{"formula": "AlCu2BSe4", "sg": "I-4", "case": "(100) slab, d_slab = 13.4 Å", "xc": "HISS+SOC", "remark": "doubtful: it includes the strain energy of another functional's geometry", "surface energy [J m⁻²]": 0.96}
{"formula": "Hf4C2AsSe", "sg": "P-6m2", "case": "(11-20) surface, 5.1 Å film", "xc": "HSE", "remark": "doubtful: it includes the strain energy of another functional's geometry", "surface energy [J m⁻²]": 2.29}
{"formula": "Ca6S5", "sg": "C2/m", "case": "(010) slab, d_slab = 11.9 Å", "xc": "HISS", "remark": "doubtful: it includes the strain energy of another functional's geometry", "surface energy [J m⁻²]": 0.97}
{"formula": "ZnHf2C", "sg": "P6_3/mmc", "case": "(10-10) slab, d_slab = 5.6 Å", "xc": "LDA", "remark": "doubtful: it includes the strain energy of another functional's geometry", "surface energy [J m⁻²]": 2.41}